Calculated properties

According to PBE, Co3 S4 in Fd-3m (biaxial ε∥ = +0.75%, (001) plane) has a density of states within about 0.4 eV of the Fermi level of 0.614 states/eV per atom.
At the optB88-vdW level, Ge7 Si1 Sn4 in P3m1 (biaxial ε∥ = -1.6%, (0001) plane) shows a density of states within about 0.4 eV of the Fermi level of 0.147 states/eV per atom.
At the PBE level, Al1 Hf1 N3 Ti3 in P-6m2 ([11-20] axis strained uniaxially by +2%) shows a density of states within about 0.4 eV of the Fermi level of 0.293 states/eV per atom.
According to r2SCAN, Ca3Au8 in Im-3m (at 1.5 GPa) has a density of states within about 0.4 eV of the Fermi level of 0.383 states/eV per atom.
At the PBE level, TaNbW2S8 in Cmmm (+4.5% shear strain between [001] and [100]) shows a density of states within about 0.4 eV of the Fermi level of 0.433 states/eV per atom.
According to LDA, O3 Ru1 Sr1 in C2/m has a density of states within about 0.4 eV of the Fermi level of 0.615 states/eV per atom.
At the PBEsol level, O7 P2 V1 in P2_1/c (biaxial ε∥ = -1.6%, (001) plane) (remark: doubtful) shows a density of states within about 0.4 eV of the Fermi level of 0.312 states/eV per atom and a spin polarisation near the Fermi level of 99.64 %.
At the LDA level, As2 La1 Li1 V1 in Pmmm (ferromagnetic) shows a density of states within about 0.4 eV of the Fermi level of 0.692 states/eV per atom, a spin polarisation near the Fermi level of 16.21 % and a largest spin moment on one atom of 1.424 μB.
At the rev-vdW-DF2 level, S1 Te7 Ti2 W2 in Cm shows a density of states within about 0.4 eV of the Fermi level of 0.734 states/eV per atom.
At the PBEsol level, Ir2 O8 Ru1 W1 in Pmmm shows a density of states within about 0.4 eV of the Fermi level of 0.472 states/eV per atom.
At the RPBE level, ordered Ta0.5Nb0.5 in P4/nmm (P4/nmm configuration, 50% heteroatomic pairs) shows a density of states within about 0.4 eV of the Fermi level of 1.352 states/eV per atom.
According to r2SCAN+rVV10, Cd1 Se6 Sn5 in Cmm2 has a density of states within about 0.4 eV of the Fermi level of 0.127 states/eV per atom.
At the r2SCAN level, Hf2 N6 Ti3 V1 in Cm (uniaxial [001] strain of +1.5%, laterally clamped) shows a density of states within about 0.4 eV of the Fermi level of 0.392 states/eV per atom, an energy relative to the unstrained cell of 3.542 meV/atom and a uniaxial stress, positive in tension of 7.324 GPa.
According to PBE, Pd5Al3 in Pbam (-3% biaxial strain in the (010) plane) has a density of states within about 0.4 eV of the Fermi level of 0.283 states/eV per atom.
According to PBEsol, Bi4 Ge1 Sn1 Te8 in C2/m (biaxial ε∥ = -2.25%, (001) plane) has a density of states within about 0.4 eV of the Fermi level of 0.457 states/eV per atom.
According to r2SCAN+D3(BJ)-ATM, ZrPt3SSe7 in P3m1 (on the lattice of TiPt3SSe7) has a density of states within about 0.4 eV of the Fermi level of 0.167 states/eV per atom.
At the PBE level, O7 Sn1 Zn6 in Imm2 (remark: doubtful) shows a density of states within about 0.4 eV of the Fermi level of 0.044 states/eV per atom.
At the r2SCAN level, Al12 Mo2 Nb1 Ta1 in Pmmm (uniaxial [100] strain of -3.6%, laterally clamped) shows a density of states within about 0.4 eV of the Fermi level of 0.323 states/eV per atom, an energy relative to the unstrained cell of 15.51 meV/atom and a uniaxial stress, positive in tension of -9.404 GPa.
According to rev-vdW-DF2, Ge2 In1 Sb1 Te5 in P-3m1 (biaxial ε∥ = +0.8%, (0001) plane) has a density of states within about 0.4 eV of the Fermi level of 0.240 states/eV per atom, an energy relative to the unstrained cell of 0.857 meV/atom and a mean in-plane stress, positive in tension of 0.578 GPa.
At the PBEsol level, FePt2Ni9 in P4/mmm (+3% biaxial strain in the (110) plane) shows a density of states within about 0.4 eV of the Fermi level of 1.308 states/eV per atom, a spin polarisation near the Fermi level of -52.69 %, a largest spin moment on one atom of 2.877 μB, an energy relative to the unstrained cell of 25.94 meV/atom and a mean in-plane stress, positive in tension of 12.02 GPa.
At the revPBE level, Li7 Pb2 in Cmmm shows a density of states within about 0.4 eV of the Fermi level of 0.192 states/eV per atom.
At the PBEsol level, Hf1 O8 Ti2 W1 in C222 shows a density of states within about 0.4 eV of the Fermi level of 0.490 states/eV per atom, a spin polarisation near the Fermi level of 50.02 % and a largest spin moment on one atom of 0.524 μB.
At the SCAN level, Mg2 Pt1 in P6_222 shows a density of states within about 0.4 eV of the Fermi level of 0.329 states/eV per atom.
At the LDA level, Ga3B3N5As in P3m1 (at 1 GPa) shows a density of states within about 0.4 eV of the Fermi level of 0.119 states/eV per atom.
According to WC, CoNi4Si10 in Immm (remark: doubtful: the average over energy may be far from the value at the Fermi level itself, and can even change the other way) has a density of states within about 0.4 eV of the Fermi level of 0.219 states/eV per atom.
At the LDA level, VCoSi in Pnma (+1.12% shear strain between [001] and [010]) shows a density of states within about 0.4 eV of the Fermi level of 0.759 states/eV per atom.
At the PBEsol level, Mn1 S2 in Pa-3 (antiferromagnetic order between adjacent (111) planes) shows a density of states within about 0.4 eV of the Fermi level of 0.708 states/eV per atom, a largest spin moment on one atom of 1.181 μB and an energy relative to the ferromagnetic start of 17.27 meV per Mn atom. Experimentally, Mn1 S2 (pyrite, Pa-3) has an ordered moment of 5 μB (for Mn).
According to rSCAN, Cu1 O6 Sn5 in Pm has a density of states within about 0.4 eV of the Fermi level of 0.170 states/eV per atom.
At the PBE level, HfMo2N3 in P-6m2 shows a density of states within about 0.4 eV of the Fermi level of 0.413 states/eV per atom.
According to LDA, W3ReS7Te in P3m1 has a density of states within about 0.4 eV of the Fermi level of 0.158 states/eV per atom.
According to LAK, Ag3CuAl8 in C222 (+1.6% biaxial strain in the (001) plane) has a density of states within about 0.4 eV of the Fermi level of 0.308 states/eV per atom.
According to vdW-DF, Al10 Nb1 W1 in P312 ([0001] axis strained uniaxially by -3%) (remark: doubtful) has a density of states within about 0.4 eV of the Fermi level of 0.297 states/eV per atom.